DFT results

According to r2SCAN+rVV10, initially bare Cu(100), after adsorbing 23.7 F per nm² (1.01 nm² cell) (remark: a rebuilt layer, which a real surface needn't reach; from a provisional projection) has an initial-state average ICOHP of the back bonds to Cu left unbroken, for surface Cu that gains 1 added F neighbours of -0.83 eV and a back-bond strength as mean ICOHP after modification, intact Cu–Cu bonds of surface Cu bonded to 1 added F of -0.84 eV.